| formula | symmetry | system | method | remark | result |
|---|---|---|---|---|---|
| D022 Al3Nb | - | D0_22 structure | r2SCAN + SOC | not checked against measurements | electron-phonon mass enhancement parameter λ 0.0812; electron–phonon transport coupling parameter λtr for current along a 0.0740; λtr,c 0.0928; ω_log 32.0 meV |
| α-quartz SiO2 | P3_221 | F–Hf complex (F(O)–Hf(Si)), charge +1, atom: F with 1 Si at 1.59 Å, part of the defect | HSE06 ΔSCF on r2SCAN geometries | such values missed their lab check, which had only other elements | F 1s core-level shift with respect to F_O in the +1 charge state -3.29 eV |
| C2H4(a) → 2 CH2(a) over Mo(321) | - | - | harmonic transition-state theory on optB88-vdW//rev-vdW-DF2 | the same calculation in rev-vdW-DF2 missed its lab check on barriers | decadic logarithm of the forward rate coefficient in s⁻¹ at 200 °C 6.2; decadic logarithm of the forward rate coefficient in s⁻¹ at 300 °C 7.6; decadic logarithm of the forward rate coefficient in s⁻¹ at 400 °C 8.6; lg(k_rev/s⁻¹) at 300 °C, site-normalised, unit coverages 5.8; log10 of the probability of reaction per surface impingement from the gas at 300 °C 0.0 |
| tungsten adatom on a free-standing trigonal-prismatic (2H) WTe2 monolayer | - | - | r2SCAN+rVV10 | the same atoms are lower as another defect; not checked against measurements | uncharged-defect formation energy (μ_W from bulk bcc W) 6.98 eV |
| substitutional N on an O site with added H near the amorphous Al2O3/amorphous InGaZn4O7 interface | - | d_int = 6.4 Å (in a-InGaZn4O7, from interface #1) | hybrid DFT (HSE06) | one site in one model; includes a wider rearrangement of the stack; its depth differs with its charge; not checked against measurements | binding energy versus interstitial H 6.9 Å into amorphous InGaZn4O7, positive if bound, EF at the center of the a-InGaZn4O7 band gap -0.21 eV |
| zinc-blende SiC | - | Si vacancy, 3C host, spin-1/2 center with charge +1, roughly C_2v symmetric | hybrid DFT (HSE06) | a lower, rearranged state exists; the state is in doubt; may be spin-contaminated | total spin-up minus spin-down population of the C atoms 0.96 electrons; total spin-up minus spin-down population of the Si atoms 0.04 electrons |
| Cu_6 on clean distorted-cubic TaN(100) | - | most favorable adsorption geometry found, cluster unreacted with the surface | r2SCAN+rVV10 | this method missed its lab check; the slab's magnetism may be an artefact; a soft, vacancy-free slab, unlike the real crystal | energy gain per atom on clustering of isolated adatoms (positive if clustering is favourable) 0.86 eV; single-atom removal energy, referenced to an isolated adatom on the surface 1.32 eV; energy per atom above the bulk-metal reference 0.88 eV; Eb/n relative to isolated gas-phase atoms (positive = bound) 3.25 eV; energy required to break up into separate 4- and 2-atom clusters on the surface 1.22 eV; energy required to break up into separate 3- and 3-atom clusters on the surface 1.38 eV |
| isolated neutral Cr–Rb atom pair | - | lowest state found, referenced to the free atoms | scalar-relativistic ωB97M-V | not checked against measurements | E_int at R = 1.2 Å 53.43 eV; E_int at R = 1.3 Å 35.84 eV; E_int at R = 1.4 Å 24.34 eV; E_int at R = 1.5 Å 16.71 eV; E_int at R = 1.6 Å 11.41 eV; E_int at R = 1.8 Å 5.341 eV |
| MnCl2(10-14) surface | - | reaction Mn(py)* + 2 Cl* → Mn vacancy + MnCl2(py)(g) (py = pyridine) at a top Mn atom (originally bonded to 5 Cl), A = 1.58 nm² per surface cell | HSE06-D3(BJ)//r2SCAN+rVV10 | not checked against measurements | energy cost of releasing the etch product from the surface into the gas phase 2.95 eV |
| trivalent Ge center back-bonded to two Ge atoms and one O atom near the Ge(001)/Al2O3 interface | - | 0.3 Å into the Ge from interface 2, the lower (001) face of Ge against Al2O3, total charge +1, reaction: Ge-H + H on an anion → bare Ge + H2 | HISS | one path at one site in one model; not checked against measurements | forward reaction barrier 1.54 eV |
| Ge in place of one Sc atom 0.2 Å below the Al/Sc-terminated Al3Sc(111) surface | - | - | rev-vdW-DF2 | - | signed vertical distance of Ge above the clean slab's top atoms 0.02 Å; off-site relaxation distance of germanium 0.58 Å; d_min(Ge–Al) 2.63 Å; Bader charge of the germanium atom -1.01 e; maximum atomic displacement d_max in the host 0.19 Å |
| substitutional nitrogen impurity (N_O) in an amorphous oxide of Ga and Zn in the atomic ratio 1:2 | - | O site originally coordinated by two Ga at 1.83 and 1.85 Å and one Zn at 1.99 Å | hybrid DFT (HSE06) | a learned potential made the glass; not checked against measurements, and a related check on crystals missed; one site in one model | reaction energy for filling the oxygen vacancy with ½N2 (charge state 0 → -1, Fermi level at the CBM, negative if favorable) -0.61 eV; reaction energy for filling the oxygen vacancy with ½N2 (charge state +2 → -1, Fermi level at the CBM, negative if favorable) -2.19 eV |
| extra Ru atom in OSG (SiCOH) in which one quarter of the bridges are CH2 | - | averaged over the lowest-energy site in each cell | DFT (r2SCAN) | not checked against measurements; the glass is a bond-switching model; an electronic state is unsure; inside a band | E(+2/+3) - E_VBM -1.31 eV |
| Rh(cyclo-CH2CH2CHCHCH2CHCHCH)* → Rh* + cyclo-CH2CH2CHCHCH2CHCHCH* on Rh(111) | - | - | RPBE//rev-vdW-DF2 | this method puts whole depositions too far uphill | surface reaction energy ΔE, each adsorbate in its own cell 1.02 eV |
| V_O with 2 La replacing 2 adjacent Hf near the a-HfO2/a-InGa3Zn2O8 interface | - | d_int = 0.2 Å (in a-HfO2, from interface #1) | DFT (r2SCAN) | one site in one model; includes a wider rearrangement of the stack; a lower structure may be missing; not checked against measurements | passivation reaction energy (negative if exothermic) exchanging atoms with double hcp La and hcp Hf (Fermi level at mid-gap of amorphous InGa3Zn2O8) 3.18 eV |
| one H2 molecule on free-standing graphene with a divacancy | - | - | HSE06-D3(BJ) on r2SCAN+rVV10 geometries | r2SCAN+rVV10 missed its lab check on the few such cases measured; the molecule can also react with the sheet; partly strain, at r2SCAN+rVV10's lattice constant | ETS − E_sheet − E_gas for permeation 4.18 eV; activation energy for permeation from the physisorbed state 4.24 eV |
| a-HfO2 (6.7 OH/nm²) | - | reaction O-H* + HfCp2Me2 → O-Hf(C5H5)2Me* + CH4 (HfCp2Me2 = bis(cyclopentadienyl)dimethylhafnium) at a full inhibitor layer of acetylacetone (enol) (bound by Hacac + OH* → C5H7O2* + H2O; 3.3 per nm²), less one molecule per cell,, slab cell with a surface area of 1.19 nm² | rev-vdW-DF2//r2SCAN+rVV10 | not checked against measurements; one patch of a glass that a learned potential made; the separated products may be too high | overall reaction energy, separated reactants to separated products 0.12 eV |
| gas-phase reaction Sn(iPr)Cl3 → SnHCl3 + propene | - | - | ωB97M(2)//PBE0-D3(BJ) | not checked against measurements | ΔH_rxn at 298 K 126.2 kJ mol⁻¹ |
| ZrO2 with the monoclinic P21/c structure and 6.25% cationic substitution by Ce | - | 0% biaxial strain relative to the polar phase's (001) plane, lowest-energy orientation for this phase, one Zr30Ce2O64 SQS cell | DFT (r2SCAN) | not checked against measurements | direction-averaged clamped-strain static permittivity 21.1; out-of-plane static dielectric constant (constant strain, long axis parallel to the film normal, twofold axis perpendicular to it) 17.7; mean electronic dielectric constant 5.00; lowest principal static dielectric constant at constant strain 17.4; ε2^S (static, ε1^S ≤ ε2^S ≤ ε3^S, principal values) 22.6; largest principal low-frequency dielectric constant, clamped (fixed strain) 23.3 |
| adsorbed SiH4 on the Mo–Si-terminated t-MoSi2(110) surface (t = tetragonal) | - | - | r2SCAN+rVV10//rev-vdW-DF2 | the same calculation in rev-vdW-DF2 missed its lab check on binding energies | free energy of adsorption with harmonic vibrational contributions at 200 °C and 10 Pa -0.34 eV; free energy of adsorption with harmonic vibrational contributions at 300 °C and 10 Pa -0.11 eV; free energy of adsorption with harmonic vibrational contributions at 400 °C and 10 Pa 0.12 eV |
| hydroxylated β-Ga2O3(010), with 5.8 terminal OH and 5.8 bridging OH per nm², after adsorbing 1.5 HF per nm² | - | removal of one surface atom as H2O(g), 1.37 nm² cell | r2SCAN+rVV10 | not checked against measurements; an upper bound | E_rem, lowest value among the sites found, any ligands sourced from the surface 1.14 eV |
| 2×1 reconstruction of Si(100) with one OH and one H coadsorbed on each dimer and OH at the same end of every dimer in a row | - | reaction BuSH → SBu* + H* (by S-H scission, opening one of the surface's Si-Si bonds; BuSH = butanethiol), 10 Pa gas pressure, 1.18 nm² cell | transition-state theory on rev-vdW-DF2//r2SCAN+rVV10 | this method missed its lab check on sticking probabilities; the product can fall back, so it assumes a further step that takes 1 s; with estimated vibrations | lg(r_net / s⁻¹) per site, competing pathways excluded, T = 150 °C -13.1; lg(r_net / s⁻¹) per site, competing pathways excluded, T = 250 °C -11.7; lg(r_net / s⁻¹) per site, competing pathways excluded, T = 350 °C -12.1; lg(r_net / s⁻¹) per site, competing pathways excluded, T = 450 °C -12.5 |
| a-SiO2 with one OH per six Si and one extra Mg atom | - | net charge +1, Fermi energy at midgap, cell average over ground-state sites | DFT (r2SCAN) | not checked against measurements; the glass is a bond-switching model | dissolution energy relative to bulk Mg 0.10 eV; dissolution energy with respect to a free Mg atom -1.61 eV |
| Hf7P4 | C2/m | - | rev-vdW-DF2 | not checked against measurements | heat of formation at 298 K from solid hafnium and black phosphorus, with harmonic phonons -1.091 eV atom⁻¹ |